Simulation summary

At the PBEsol+DMFT level, CuPtCo2O4 (space group P2/m, monoclinic) shows a maximum dynamically screened moment of a d shell in the paramagnetic state of 0.216 μ_B, a max. instantaneous d moment of 1.108 μ_B and a QP mass enhancement of 1.180.
At the PBEsol+DMFT level, Fe5In (space group Cmmm) shows a maximum dynamically screened moment of a d shell in the paramagnetic state of 2.224 μ_B and a max. instantaneous d moment of 2.558 μ_B.
According to PBEsol+DMFT, Sr2PtNiO6 (space group R-3, rhombohedral) (-1.5% biaxial strain in the (11-20) plane, other dimensions held) has a maximum dynamically screened moment of a d shell in the paramagnetic state of 0.190 μ_B and a max. instantaneous d moment of 1.265 μ_B.
According to PBEsol+DMFT, WMo2S2Te4 (space group P3m1, trigonal) (-1% uniaxial strain along [11-20]) has a maximum dynamically screened moment of a d shell in the paramagnetic state of 0.032 μ_B, a max. instantaneous d moment of 1.765 μ_B and a QP mass enhancement of 1.018.
At the PBEsol+DMFT level, PtFe6Ni7 (space group P4/mmm) (at 6 GPa) shows a maximum dynamically screened moment of a d shell in the paramagnetic state of 2.270 μ_B and a max. instantaneous d moment of 2.615 μ_B.
At the PBEsol+DMFT level, TiTa7 (space group P4/mmm, tetragonal) shows a maximum dynamically screened moment of a d shell in the paramagnetic state of 0.286 μ_B, a max. instantaneous d moment of 1.630 μ_B and a QP mass enhancement of 1.053.
At the PBEsol+DMFT level, TiTaO4 (space group C2/m, monoclinic) shows a maximum dynamically screened moment of a d shell in the paramagnetic state of 0.489 μ_B, a max. instantaneous d moment of 1.308 μ_B and a QP mass enhancement of 2.059.
At the PBEsol+DMFT level, Ti4N3SO (space group Cm, monoclinic) (-0.8% biaxial strain in the (001) plane) shows a maximum dynamically screened moment of a d shell in the paramagnetic state of 0.106 μ_B, a max. instantaneous d moment of 1.443 μ_B and a QP mass enhancement of 1.175.
According to PBEsol+DMFT, BaSrCo4O8 (space group P-31m) (on the lattice of BaSrFe4O8) has a maximum dynamically screened moment of a d shell in the paramagnetic state of 3.661 μ_B and a max. instantaneous d moment of 3.700 μ_B.
According to PBEsol+DMFT, Gd2Mn2O7 (space group C2/m, monoclinic) (on the lattice of Gd2Ti2O7) has a maximum dynamically screened moment of a d shell in the paramagnetic state of 2.841 μ_B and a max. instantaneous d moment of 3.119 μ_B.
According to PBEsol+DMFT, HfZr3Co4Fe4In4 (space group P-43m, cubic) has a maximum dynamically screened moment of a d shell in the paramagnetic state of 0.441 μ_B, a max. instantaneous d moment of 1.775 μ_B and a QP mass enhancement of 1.749.
According to PBEsol+DMFT, HfMoSn2S8 (space group C2/m, monoclinic) (-0.8% biaxial strain in the (001) plane) has a maximum dynamically screened moment of a d shell in the paramagnetic state of 1.179 μ_B and a max. instantaneous d moment of 2.049 μ_B.